{"formula": "indium monoselenide", "case": "2D sheet, +1.6% uniaxial strain along a shortest lattice vector, other dimensions held", "xc": "DFT (r2SCAN)", "energy relative to the unstrained cell [meV/atom]": 1.533, "uniaxial stress, positive in tension [N/m]": 0.891}
{"formula": "wurtzite indium arsenide", "sg": "P63mc, No. 186", "case": "+2.25% shear strain between [0001] and [1-100]", "xc": "GFN1-xTB (tight binding)", "energy relative to the unstrained cell [meV/atom]": 0.493, "shear stress [GPa]": 0.247}
{"formula": "V2TiSi2C5", "sg": "P3m1", "case": "+0.5% biaxial strain in the (0001) plane", "xc": "DFT-PBEsol", "energy relative to the unstrained cell [meV/atom]": 0.643, "mean in-plane stress, positive in tension [GPa]": 1.960}
{"formula": "C2H12F6N6Ti", "sg": "C2/m", "case": "+2.4% biaxial strain in the (001) plane, other dimensions held", "xc": "r2SCAN+rVV10", "energy relative to the unstrained cell [meV/atom]": 2.900, "mean in-plane stress, positive in tension [GPa]": 1.907}
{"formula": "CuInTe2", "sg": "Pmn21", "case": "-3% biaxial strain in the (001) plane", "xc": "PET-OMAD-S (machine-learned potential)", "energy relative to the unstrained cell [meV/atom]": 8.915, "mean in-plane stress, positive in tension [GPa]": -1.617}
{"formula": "manganese cobalt indium nitride MnCo2InN", "sg": "P4/mmm, No. 123", "case": "-0.8% uniaxial strain along [001]", "xc": "DFT-PBEsol", "energy relative to the unstrained cell [meV/atom]": 0.431, "uniaxial stress, positive in tension [GPa]": -0.862}
{"formula": "Cu3As2O8", "sg": "P-1, No. 2", "case": "-2.25% uniaxial strain along [100], other dimensions held", "xc": "PET-OMat-S (machine-learned potential)", "remark": "not the ground state", "energy relative to the unstrained cell [meV/atom]": 2.575, "uniaxial stress, positive in tension [GPa]": -2.851}
{"formula": "Cd3MgSe3Te", "sg": "Pmm2, No. 25", "case": "+1% biaxial strain in the (001) plane, other dimensions held", "xc": "DFT (r2SCAN)", "energy relative to the unstrained cell [meV/atom]": 1.795, "mean in-plane stress, positive in tension [GPa]": 1.440}
{"formula": "zircon-type yttrium orthovanadate", "case": "-1% biaxial strain in the (100) plane", "xc": "DFT-PBEsol", "energy relative to the unstrained cell [meV/atom]": 2.966, "mean in-plane stress, positive in tension [GPa]": -3.491}
{"formula": "Fe-Co-Pd compound FeCoPd6", "sg": "P4/mmm, No. 123", "case": "-2.25% biaxial strain in the (001) plane, other dimensions held", "xc": "PET-OMat-S (machine-learned potential)", "energy relative to the unstrained cell [meV/atom]": 13.64, "mean in-plane stress, positive in tension [GPa]": -6.479}
{"formula": "antiperovskite InTi3N", "case": "-0.8% uniaxial strain along [001]", "xc": "hybrid DFT (HSE06)", "energy relative to the unstrained cell [meV/atom]": -1.962, "uniaxial stress, positive in tension [GPa]": 4.130}
{"formula": "Au-In-Sn-Bi compound AuIn2SnBi", "sg": "P3m1, No. 156", "case": "+1.5% biaxial strain in the (0001) plane", "xc": "PET-OMat-S (machine-learned potential)", "energy relative to the unstrained cell [meV/atom]": 1.593, "mean in-plane stress, positive in tension [GPa]": 0.502}
{"formula": "Fe-Co-Cu-Au compound Fe2Co2Cu5Au3", "sg": "Cm, No. 8", "case": "-1% biaxial strain in the (001) plane", "xc": "MACE-MPA-0 (machine-learned potential)", "energy relative to the unstrained cell [meV/atom]": 1.282, "mean in-plane stress, positive in tension [GPa]": -1.565}
{"formula": "KH2PO3S", "sg": "Cm, No. 8", "case": "+3% biaxial strain in the (001) plane, other dimensions held", "xc": "vdW-DF", "energy relative to the unstrained cell [meV/atom]": 5.128, "mean in-plane stress, positive in tension [GPa]": 1.688}
{"formula": "Ni-Cu compound Ni3Cu5", "sg": "P4mm, No. 99", "case": "-1% uniaxial strain along [110]", "xc": "PET-OMat-S (machine-learned potential)", "energy relative to the unstrained cell [meV/atom]": 0.644, "uniaxial stress, positive in tension [GPa]": -1.885}
{"formula": "Au-Ag compound AuAg8", "sg": "I4/mmm, No. 139", "case": "+1.5% biaxial strain in the (001) plane, other dimensions held", "xc": "GFN1-xTB (tight binding)", "energy relative to the unstrained cell [meV/atom]": 5.823, "mean in-plane stress, positive in tension [GPa]": 3.086}
{"formula": "cesium sodium vanadium iodide Cs2NaVI6", "sg": "P-3m1, No. 164", "case": "+1.5% shear strain between [1-100] and [0001]", "xc": "MACE-MPA-0 (machine-learned potential)", "energy relative to the unstrained cell [meV/atom]": 0.097, "shear stress [GPa]": 0.044}
{"formula": "lanthanum lutetium oxide", "sg": "P3m1, No. 156", "case": "+1.6% biaxial strain in the (11-20) plane", "xc": "DFT-PBEsol", "energy relative to the unstrained cell [meV/atom]": 2.973, "mean in-plane stress, positive in tension [GPa]": 2.236}
{"formula": "CHN5O3", "sg": "Cc, No. 9", "case": "-1.6% uniaxial strain along [001]", "xc": "r2SCAN+D3(BJ)", "energy relative to the unstrained cell [meV/atom]": 0.149, "uniaxial stress, positive in tension [GPa]": -0.274}
{"formula": "Sn4Se3Te", "case": "sheet, +0.75% biaxial strain in its plane", "xc": "MACE-MPA-0 (machine-learned potential)", "energy relative to the unstrained cell [meV/atom]": 0.809, "mean in-plane stress, positive in tension [N/m]": 0.350}
{"formula": "ordered Sn0.5Si0.5O2", "sg": "P312, No. 149", "case": "-1.5% biaxial strain in the (0001) plane", "xc": "rigid-ion Morse (force field)", "remark": "doubtful: the cell's symmetry or starting geometry may have kept it from a lower structure", "energy relative to the unstrained cell [meV/atom]": 3.857, "mean in-plane stress, positive in tension [GPa]": -2.127}
{"formula": "C4Cl4S3", "sg": "P-1, No. 2", "case": "+1.5% biaxial strain in the (001) plane", "xc": "r2SCAN+D3(BJ)", "energy relative to the unstrained cell [meV/atom]": 0.616, "mean in-plane stress, positive in tension [GPa]": 0.314}
{"formula": "potassium tantalum niobium oxide K4Ta3NbO12", "sg": "Im-3m, No. 229", "case": "+1% biaxial strain in the (111) plane", "xc": "DFT-PBEsol", "energy relative to the unstrained cell [meV/atom]": 2.652, "mean in-plane stress, positive in tension [GPa]": 3.470}
{"formula": "HfS3", "sg": "Cmcm", "case": "+1% biaxial strain in the (010) plane", "xc": "rev-vdW-DF2", "energy relative to the unstrained cell [meV/atom]": 1.741, "mean in-plane stress, positive in tension [GPa]": 1.459}